| compound | symmetry | system | theory | remark | γ_surf [J/m2] |
|---|---|---|---|---|---|
| NaB₆ | Pm-3m, No. 221 | (110) face | PBEsol | - | 1.83 |
| MgCo | Fd-3m, No. 227 | (110) face | r2SCAN | - | 1.42 |
| GdFeNi₄ | Cmmm, No. 65 | (201) face | r2SCAN | - | 2.05 |
| Sc3ZrO | Cm | (100) surface | r2SCAN+rVV10 | - | 1.64 |
| SrBiO3 | P21/c | (100) surface | r2SCAN+rVV10 | - | 0.87 |
| Be₂SnSiP₄ | I-4, No. 82 | (112) face | r2SCAN | may be polar | 1.20 |
| PdGe₂ | Pnnm, No. 58 | (101) face | r2SCAN | - | 0.90 |
| WC-type HfS | - | (10-12) face | r2SCAN | - | 1.74 |
| Zn2SiO4 | R-3 | (01-12) surface | r2SCAN | - | 1.34 |
| Sr₂NiMoO₆ | I4/m, No. 87 | (112) face | r2SCAN | - | 1.18 |
| BaAg₂SiS₄ | I-42m, No. 121 | (001) face | r2SCAN | - | 0.37 |
| 1:2 ordered perovskite Ba₃MgNb₂O₉ | - | (01-11) face | r2SCAN | - | 1.14 |